Simulation summary

crystal, space group, theory, remark, result, measured
chalcopyrite silver thioaluminate, -, r2SCAN, -, ρ 3.89 g/cm3; ΔE vs. competing phases -79 meV atom⁻¹; E_coh 4.01 eV/atom, density 3.94 g/cm³ (chalcopyrite)
GaTiTaO6, P42nm, r2SCAN, -, r2SCAN-calculated ε_inf 5.45, -
Mg3MoO6, R3, HSE06, -, net spin moment 0.0 μ_B/atom, -
BiInO₂, "R3̄m, No. 166", HSE06 with spin-orbit coupling, -, SOC-induced band gap narrowing (HSE06) 0.00 eV, -
AcMgIn₂, "Pnma, No. 62", r2SCAN, -, mean E_vac for a set of vacancies 1.45 eV, -
orthorhombic stannous selenide, "Pnma, No. 62", r²SCAN+rVV10, -, static dielectric constant ε0 30, "static permittivity 45 (orthorhombic, distorted NaCl)"
PdTlAs, "P4/nmm, No. 129", r2SCAN, with spin-orbit coupling, ΔE vs. competing phases 63 meV atom⁻¹, -
Cs₂ZnF₄, "I4/mmm, No. 139", r²SCAN+rVV10, -, ρ 5.27 g/cm3; ΔE vs. competing phases -8 meV atom⁻¹; E_coh 3.87 eV/atom, -